## InAu2Sb (space group R-3m)
HSEsol results
remark: without LO-TO splitting
highest-frequency Γ mode without LO–TO splitting: 125 cm⁻¹

## CIn4Cl6O (space group R3m)
r²SCAN+D3(BJ)-ATM results
ΔEf: -0.94 eV per atom

## CsRb3K2Tl2Te4 (space group Pm)
PBE0-1/3 results
remark: without LO-TO splitting
highest-frequency Γ mode without LO–TO splitting: 124 cm⁻¹

## Lu2BiAsO8 (space group C2)
DFT (PBEsol) results
cell volume per atom: 12.0 Å3/atom

## Ru7Pd (space group Im-3m), using the Fe7Pd cell parameters
PET-OMat-S (machine-learned potential) results
min. optical phonon freq. at Γ (imag. as negative): -274.3 cm⁻¹

## NbRuCuAl (space group F-43m)
DFT (PBEsol) results
cell volume per atom: 14.2 Å3/atom

## BaPd2P4 (space group I4/mmm)
BEEF-vdW results
cell volume per atom: 20.6 Å3/atom

## MgSF (space group C2/m)
r2SCAN meta-GGA results
cell volume per atom: 16.9 Å3/atom

## SrPbSO6 (space group P312)
DFT-LDA results
shear modulus (VRH average): 45.26 GPa
Hill-averaged Young's modulus: 119.3 GPa
single-crystal elastic constant C11: 231.5 GPa
single-crystal elastic constant C12: 136.7 GPa
single-crystal elastic constant C13: 57.93 GPa

## Ba2IrZnO6 (space group Fm-3m), (001) plane strained biaxially by +2%
DFT-LDA results
remark: not the ground state
DOS near EF (about ±0.2 eV): 0.633 states/eV per atom
spin polarization near EF: 16.66 %
largest local magnetic moment (spin contribution): 0.983 Bohr magnetons

## In6PAs3Sb2 (space group P-4m2)
PET-OMat-S (machine-learned potential) results
ΔEf: -0.17 eV per atom

## beta-gallium(III) oxide, (010) plane strained biaxially by +3%
vdW-DF-cx results
total energy per atom referenced to zero strain: 18.93 meV atom⁻¹
average of the two in-plane principal stresses (tension taken as positive): 8.989 GPa

## MgCd2Hg2S5 (space group R3m)
DFT (PBEsol) results
average electron effective mass: 0.07 m₀

## Zr2Ru (space group I4/mmm)
PET-OMAD-S (machine-learned potential) results
ΔEf: -0.40 eV per atom

## BaSrCdAs2 (space group Cmc2_1), (001) plane strained biaxially by -3%
HSEsol results
calculated electronic band gap: 1.15 eV

## Al5NAs4 (space group R3m)
r2SCAN meta-GGA results
remark: without LO-TO splitting
highest-frequency Γ mode without LO–TO splitting: 703 cm⁻¹